Calculated properties

## N_O in a-InGaZnO<sub>4</sub> (cooling rate 270 K/ps), charge +1, as N bonded to an O, with O bonded to Ga at 1.85 Å, In at 2.35 Å, In at 2.42 Å, and N bonded to Zn at 1.99 Å, In at 2.08 Å, In at 2.28 Å
r²SCAN results
remark: a learned potential made the glass
O–N bond length: 1.568 Å
highest harmonic vibrational frequency of the defect atoms (host fixed): 723 cm^-1
net Bader charge of that oxygen atom: -0.95 e
net Bader charge of that nitrogen atom: -0.84 e